Computed values

- O(2×2)/Ru(0001) surface with hcp-site O at 1/4 ML coverage, C atom (bonded to 2 H and 2 C) of intact adsorbed Si(nPr)(OMe)3, surface coverage 0.57 nm⁻²: r2SCAN on r2SCAN+rVV10 geometries Bader effective charge of carbon in the ground state 0.02 e, net Bader charge of the core-ionized carbon atom, core-hole charge included -1.06 e, adsorbate Bader electron gain in the core-hole state (overstates charge transfer) 0.25
- monoclinic gallium oxide, Li–In complex (Li$_\text{Ga}$–In$_\text{Ga}$), charge -2, on the Ga site with 6 O at 1.94 to 2.07 Å, atom: In with 6 O at 2.10 to 2.22 Å, part of the defect: PBEsol ΔSCF on r2SCAN geometries (remark: such values missed their lab check, which had only other elements) In 3d BE shift referenced to the indium-on-gallium defect with charge 0 -0.87 eV
- Ag (silver) (Fm-3m), Co diffusion by exchange with a vacancy, substitutional on the Ag site, paired with V_Ag: optB86b-vdW on r2SCAN geometries (remark: not checked against measurements) 3D migration barrier 0.77 eV, peak energy of the highest impurity–vacancy exchange step, measured from the most strongly bound impurity–vacancy pair 0.77 eV, binding energy of the solute–vacancy pair (positive values mean binding) 0.02 eV
- the aqueous conversion of [La(C6H4O2)2(H2O)5]⁻ (distorted capped square antiprismatic, singlet, ligand bound by 4 phenolic O) to [La(C6H4O2)2(H2O)3]⁻ (capped octahedral, singlet, ligand bound by 4 phenolic O), balanced by liquid water; ligand, in any protonation state: catecholate: r2SCAN-D4/SMD//B3LYP-D4 with no outer waters (remark: not checked against measurements) standard Gibbs energy change at 25 °C -1.3 kJ mol⁻¹
- the reaction PF* → F* + P* on Al-terminated Ni2Al3(10-11): rev-vdW-DF2 fluorine-phosphorus distance in the activated complex (bond being broken) 1.80 Å, imaginary frequency of the transition state (magnitude, rigid slab) 128 1/cm, net QTAIM charge on the adsorbate in the transition state -2.02 e, ZPE difference between transition state and initial state -0.02 eV
- amorphous ternary oxide containing indium and gallium in a mole ratio of 1 to 5, Ga atom (bonded to 5 O; 3.88 Å from the defect) (the higher in coupling of 2 such) at an O vacancy (charge 0; the missing O was bonded to 3 Ga; nearest metals Ga at 1.4 Å, Ga at 1.6 Å, Ga at 2.8 Å, Ga at 3.2 Å and Ga at 3.4 Å): r²SCAN (remark: such values missed their lab check; a learned potential made the glass) gallium-71 quadrupolar coupling C_Q 15.3 MHz, electric-field-gradient (EFG) asymmetry η 0.87
- the reaction (Cp)* + O* → cyclo[CCHCHCHCH]* + OH* on Rh(100): rev-vdW-DF2 (remark: not checked against measurements) ΔE$_{r}$ (each adsorbed species calculated separately) 0.80 eV
- exchange reaction HfH$_{2}$Cl$_{2}$(g) + BH$_{3}$(g) → HfH$_{3}$Cl(g) + BH$_{2}$Cl(g): ωB97X-D3(BJ) R_Hf–Cl (reacting bond in reactant 1) 2.32 Å, Hf–Cl Mayer bond order in the first reactant (reacting bond) 1.15, Hirshfeld partial charge on the Hf atom of the first reactant 0.69 e, r(B-H) for the reacting bond of reactant 2 1.20 Å, Mayer bond order of the reacting B-H bond in the second reactant 0.98, charge on the boron centre in the second reactant by Hirshfeld partitioning 0.18 e
- MoSi2 (I4/mmm), interstitial Rh: RPBE on r2SCAN geometries (remark: not checked against measurements; may not be converged with the cell's size) solution energy of Rh relative to bulk Rh 3.52 eV
- Ca/Si co-substituted wurtzite GaN with cation-site fractions of 16.7% Ca and 16.7% Si, (0001) film biaxially strained by +2%, one Ga$_{32}$Ca$_{8}$Si$_{8}$N$_{48}$ SQS, P reversal in 48 f.u., lowest path found, path unconstrained: r²SCAN (remark: not checked against measurements) polarization reversal barrier 75.7 meV per formula unit
- OH-terminated anatase TiO$_{2}$(001) with 4.7 terminal OH groups per nm², reaction OH* + N2H4 → NHNH2* + H2O (surface group's replacement), 1.28 nm² supercell: HSE06-D3(BJ)//r2SCAN+rVV10 (remark: not checked against measurements) reactant adsorption energy (negative if bound) -0.82 eV, ΔE$_{rxn}$ from the separated reactants to the separated products 0.34 eV, E$_{rxn}$ at the most stable site found (separated products vs. separated reactants) -0.04 eV, reaction energy ΔE, separated reactants → adsorbed products (before desorption) -0.17 eV, desorption energy of the volatile product 0.51 eV
- monoclinic HfO$_{2}$(-111), hydroxylated with 2.3 nm⁻² terminal OH, 2.3 nm⁻² bridging OH and 2.3 nm⁻² H$_{2}$O, reaction O-H* + Ta(NMe2)5 → O-Ta(NMe2)4* + HNMe2 (first ligand exchange), 1.31 nm² supercell: ωB97M-V//r2SCAN+rVV10 (remark: not checked against measurements) reactant adsorption energy (negative if bound) -1.02 eV, ΔE$_{rxn}$ from the separated reactants to the separated products -0.64 eV, E$_{rxn}$ at the most stable site found (separated products vs. separated reactants) -1.66 eV, reaction energy ΔE, separated reactants → adsorbed products (before desorption) -1.47 eV, desorption energy of the volatile product 0.83 eV